Calculated properties

rutile MgF₂ in P4₂/mnm, B substitutional on Mg by r2SCAN => dNN(B–F) at q = -1 1.44 angstrom, B displacement from the ideal lattice site, charge state -1 1.47 angstrom
α-AlF3 in R-3c, B on F's site by r2SCAN (remark: this charge state isn't settled) => dNN(B–F) at q = 0 1.58 angstrom, B displacement from the ideal lattice site, charge state 0 0.73 angstrom, dNN(B–Al) at q = -2 2.12 angstrom, B displacement from the ideal lattice site, charge state -2 1.06 angstrom, dNN(B–Al) at q = -3 2.06 angstrom, B displacement from the ideal lattice site, charge state -3 1.04 angstrom